Calculated properties

- As2CrKO7 [C2], biaxially strained by -4.5% in the (001) plane: SevenNet-0 (machine-learned potential) (remark: doubtful: the cells may differ in a second way, such as a distortion that only some of them made, so their differences needn't come from the stated change) strain-induced change in total energy 14.44 meV per atom, mean in-plane stress σ∥ (positive = tensile) -2.385 GPa
- BeLiSb [P63mc]: PBEsol+D3(BJ) E_f -0.30 eV per atom
- Pb2SSe [Fd-3m]: PET-MAD-S 1.6 (machine-learned potential) compression modulus 52 GPa
- In3O6Ti [R3]: GGA-PBEsol magnetic moment per atom 0.04 μ_B/atom
- NbRu3TaTi [Amm2], biaxially strained by -2.4% in the (010) plane: DFT-LDA DOS within ~0.2 eV of EF 0.840 states/eV per atom
- BCInO, nanosheet: HSE calculated Eg^dir 2.018 eV
- TiSiO4 [Pmma]: GGA-PBE lowest zone-centre optic mode frequency (negative when imaginary) -70.36 1/cm, average electronic part of the relative permittivity 2.653, isotropically averaged refractive index n(λ → ∞) 1.629
- Hf2S8SnTi [Cm], biaxially strained by +3% in the (100) plane, cell otherwise fixed: MACE-MPA-0+D3(BJ) (machine-learned potential) strain-induced change in total energy 20.24 meV per atom, mean in-plane stress σ∥ (positive = tensile) 4.774 GPa